First-principles data

| formula | space group | system | theory | remark | result |
|---|---|---|---|---|---|
| CuGaTeS | #24 | - | r2SCAN+rVV10 | - | density 5.42 g/cm³; energy above competing phases 64 meV/atom; cohesive energy 3.64 eV/atom |
| BiTaO4 | Pnna | (101) surface | DD-RSH-CAM, as a correction to r2SCAN | - | ionisation energy by DD-RSH-CAM 7.17 eV; electron affinity by DD-RSH-CAM 1.95 eV |
| D019 ZrNi3 | P63/mmc | (10-11) surface, no spin | PBEsol | - | surface energy 2.63 J/m² |
| Sr3MgTiO6(11-20) slab | #167 | - | r2SCAN | - | ionization energy 3.58 eV |
| C2F6 | #12 | - | r2SCAN+rVV10 | - | formation energy -1.84 eV per atom |
| Ag3AuCd | #8 | - | r2SCAN | - | volume 17.8 Å³ per atom |
| RbNbN2 | #61 | - | r2SCAN | - | shear modulus 30 GPa; Young's modulus 75 GPa |
| LiBa3Pb3 | #12 | - | r2SCAN+rVV10 | - | density 6.63 g/cm³; energy above competing phases 11 meV/atom; cohesive energy 3.22 eV/atom; states at Fermi level 0.39 per eV per atom |
| Ti2SnO6(310) slab | #58 | - | r2SCAN | - | surface energy 1.08 J/m² |
| Bi4As2Se3 | #164 | - | HSE06 | without spin-orbit coupling | calculated band gap 0.62 eV |
| Cu2InGaSeS3 | #1 | - | r2SCAN | - | volume 20.6 Å³ per atom |
| ThOs4B4 | #86 | temperature: 300, doping: 20 | scattering in proportion to the density of states in r2SCAN with spin-orbit coupling | - | Seebeck coefficient with 10²⁰ electrons per cm³ at 300 K, with scattering in proportion to the density of states 53 μV/K; Seebeck coefficient with 10²⁰ holes per cm³ at 300 K, with scattering in proportion to the density of states 20 μV/K |
| Mg3Al2N4 | #15 | - | r2SCAN | - | magnetic moment 0.00 μB per atom |
| TiGeSb(001) slab | #129 | - | r2SCAN | - | work function 4.73 eV |
| LiAlO2 | #92 | - | r2SCAN | - | magnetic moment 0.00 μB per atom |
| TlAgTe(211) slab | #62 | - | r2SCAN+rVV10 | - | surface energy 0.45 J/m² |
| Ba2Ca4Co6I3 | #187 | - | r2SCAN | - | formation energy -0.47 eV per atom |
| Ba2Sc2O5(010) slab | #55 | - | r2SCAN | - | ionization energy 4.56 eV |
| LaNi5Ge3 | #63 | - | PBEsol | - | shear modulus 51 GPa; Young's modulus 138 GPa |
| Co7Ni2 | #162 | dilute As dopant | r2SCAN | - | heat of solution of As 0.09 eV; heat of solution of As at saturation 0.71 eV; change of volume by one atom of As 2.6 Å³ |
| Lu2Ag2Sn(210) slab | #127 | - | r2SCAN | - | work function 4.01 eV |
| ZnGaPS | #25 | - | HSE06 | - | complexity factor of the holes in HSE06 4.0; hole mass in HSE06, in the lightest direction 0.16 mₑ; hole mass in HSE06, in the heaviest direction 8.71 mₑ; least vertical distance from the holes' band to the next, near its edge, in HSE06 0.37 eV; assured complexity factor of the holes in HSE06 4.0; assured density-of-states mass of the holes in HSE06 0.96 mₑ |
| MgVO3 | Cmcm | (111) surface | r2SCAN | - | surface energy 0.83 J/m² |
| MnAu | #123 | - | r2SCAN | - | energy of the cheapest swap of two unlike atoms 1.28 eV |
| ZrSn2Se4 | #55 | - | r2SCAN+rVV10 | - | magnetic moment 0.00 μB per atom |
| Pd5PbP(111) slab | #123 | - | r2SCAN | - | work function 4.59 eV |
| CsK3(10-10) slab | #194 | - | r2SCAN+rVV10 | - | surface energy 0.11 J/m² |
| LiNbO3-type PbZnO3 | - | - | r2SCAN | - | volume 12.2 Å³ per atom |
| BaCu2O2 | I41/amd | (100) surface | r2SCAN+rVV10 | - | ionization energy 3.46 eV |
| KPd2P4 | #139 | - | r2SCAN | - | magnetic moment 0.00 μB per atom |
| Sr2PdGe3(012) slab | #69 | - | r2SCAN | - | surface energy 0.79 J/m² |
| Zn15CoV16O48 | #1 | - | r2SCAN+U | - | shear modulus 47 GPa; Young's modulus 127 GPa |